First-principles data

formula, symmetry, method, result
CaYRhPt, P4mm, r2SCAN, interband contribution to ε2 at 3 eV 6.4; interband contribution to ε2 at 5 eV 8.9
fluorite-type PtSn2, -, r2SCAN, interband contribution to ε2 at 3 eV 14; interband contribution to ε2 at 5 eV 8.0
Ru2NbAl, Fm-3m, r2SCAN, interband contribution to ε2 at 3 eV 36; interband contribution to ε2 at 5 eV 14
BaRh3Ga2, P6/mmm, r2SCAN, interband contribution to ε2 at 0.5 eV 12; interband contribution to ε2 at 0.75 eV 29; interband contribution to ε2 at 1 eV 45; interband contribution to ε2 at 1.25 eV 29; interband contribution to ε2 at 1.5 eV 16; interband contribution to ε2 at 2 eV 10
CaAuZn, Imm2, r2SCAN, interband contribution to ε2 at 3 eV 5.5; interband contribution to ε2 at 5 eV 5.7
W2Ni3Si Laves phase, -, r2SCAN, interband contribution to ε2 at 3 eV 18; interband contribution to ε2 at 5 eV 9.4
Zr3InCN, P-3m1, r2SCAN, interband contribution to ε2 at 3 eV 12; interband contribution to ε2 at 5 eV 9.4
YCu4Si2, Cmmm, r2SCAN, interband contribution to ε2 at 3 eV 12; interband contribution to ε2 at 5 eV 8.8
BaZn4Sn12, Im-3, r2SCAN, interband contribution to ε2 at 3 eV 14; interband contribution to ε2 at 5 eV 4.2
Nb4W5Mo, P4/mmm, r2SCAN, interband contribution to ε2 at 0.5 eV 47; interband contribution to ε2 at 0.75 eV 30; interband contribution to ε2 at 1 eV 27; interband contribution to ε2 at 1.25 eV 30; interband contribution to ε2 at 1.5 eV 29; interband contribution to ε2 at 2 eV 22
MgGa4, I4/mmm, r2SCAN, interband contribution to ε2 at 3 eV 18; interband contribution to ε2 at 5 eV 3.3
La2AgBi4, P-4m2, r²SCAN+rVV10, interband contribution to ε2 at 3 eV 15; interband contribution to ε2 at 5 eV 7.6
La2Pd3Ga4Sn, P-4m2, r2SCAN, interband contribution to ε2 at 0.5 eV 62; interband contribution to ε2 at 0.75 eV 46; interband contribution to ε2 at 1 eV 29; interband contribution to ε2 at 1.25 eV 23; interband contribution to ε2 at 1.5 eV 18; interband contribution to ε2 at 2 eV 19
Sc3Ni8Al, R3m, r2SCAN, interband contribution to ε2 at 3 eV 13; interband contribution to ε2 at 5 eV 8.6
Ce2ScB6C3, P6/mmm, r2SCAN, interband contribution to ε2 at 3 eV 6.5; interband contribution to ε2 at 5 eV 8.5
Ta3Nb3Sb2, Pmm2, r2SCAN, interband contribution to ε2 at 0.5 eV 84; interband contribution to ε2 at 0.75 eV 55; interband contribution to ε2 at 1 eV 40; interband contribution to ε2 at 1.25 eV 33; interband contribution to ε2 at 1.5 eV 35; interband contribution to ε2 at 2 eV 25
Ba6Bi2ON, Fm-3m, r²SCAN+rVV10, interband contribution to ε2 at 0.5 eV 8.0; interband contribution to ε2 at 0.75 eV 7.2; interband contribution to ε2 at 1 eV 5.2; interband contribution to ε2 at 1.25 eV 1.7; interband contribution to ε2 at 1.5 eV 0.58; interband contribution to ε2 at 2 eV 3.1
Ca8Mg2Ag, C2/m, r2SCAN, interband contribution to ε2 at 3 eV 2.9; interband contribution to ε2 at 5 eV 2.9
CaMg3Rh, P2_1/m, r2SCAN, interband contribution to ε2 at 3 eV 7.3; interband contribution to ε2 at 5 eV 2.6
CaCuGe3, P2/m, r2SCAN, interband contribution to ε2 at 0.5 eV 75; interband contribution to ε2 at 0.75 eV 40; interband contribution to ε2 at 1 eV 22; interband contribution to ε2 at 1.25 eV 20; interband contribution to ε2 at 1.5 eV 20; interband contribution to ε2 at 2 eV 18
Hf2TiPt, P4/mmm, r2SCAN, interband contribution to ε2 at 0.5 eV 67; interband contribution to ε2 at 0.75 eV 51; interband contribution to ε2 at 1 eV 33; interband contribution to ε2 at 1.25 eV 34; interband contribution to ε2 at 1.5 eV 32; interband contribution to ε2 at 2 eV 24
MnIr3Al4, Pmmm, r2SCAN, interband contribution to ε2 at 0.5 eV 37; interband contribution to ε2 at 0.75 eV 32; interband contribution to ε2 at 1 eV 29; interband contribution to ε2 at 1.25 eV 27; interband contribution to ε2 at 1.5 eV 19; interband contribution to ε2 at 2 eV 13
Y2CuZn2, C2/m, r2SCAN, interband contribution to ε2 at 0.5 eV 94; interband contribution to ε2 at 0.75 eV 61; interband contribution to ε2 at 1 eV 44; interband contribution to ε2 at 1.25 eV 31; interband contribution to ε2 at 1.5 eV 23; interband contribution to ε2 at 2 eV 13
Au2AlSn, R-3m, r2SCAN, interband contribution to ε2 at 3 eV 12; interband contribution to ε2 at 5 eV 4.7
La2RuZn, Amm2, r2SCAN, interband contribution to ε2 at 3 eV 14; interband contribution to ε2 at 5 eV 5.2
RhIrGa4, I4_1/amd, r2SCAN, interband contribution to ε2 at 0.5 eV 27; interband contribution to ε2 at 0.75 eV 31; interband contribution to ε2 at 1 eV 34; interband contribution to ε2 at 1.25 eV 23; interband contribution to ε2 at 1.5 eV 14; interband contribution to ε2 at 2 eV 8.5
Mg4ZnGa2, Cmcm, r2SCAN, interband contribution to ε2 at 0.5 eV 153; interband contribution to ε2 at 0.75 eV 92; interband contribution to ε2 at 1 eV 71; interband contribution to ε2 at 1.25 eV 53; interband contribution to ε2 at 1.5 eV 41; interband contribution to ε2 at 2 eV 28
Sc5PTe4, R-3m, r2SCAN, interband contribution to ε2 at 3 eV 6.8; interband contribution to ε2 at 5 eV 9.1
Y4Pd12Si, Im-3m, r2SCAN, interband contribution to ε2 at 0.5 eV 30; interband contribution to ε2 at 0.75 eV 27; interband contribution to ε2 at 1 eV 36; interband contribution to ε2 at 1.25 eV 39; interband contribution to ε2 at 1.5 eV 22; interband contribution to ε2 at 2 eV 24
Ca5Sn4, C2/m, r2SCAN, interband contribution to ε2 at 3 eV 12; interband contribution to ε2 at 5 eV 5.6
Sc2MgHfP4, P2/m, r2SCAN, interband contribution to ε2 at 3 eV 11; interband contribution to ε2 at 5 eV 9.6
VRh4Pt2, C2/m, r2SCAN, interband contribution to ε2 at 3 eV 17; interband contribution to ε2 at 5 eV 4.9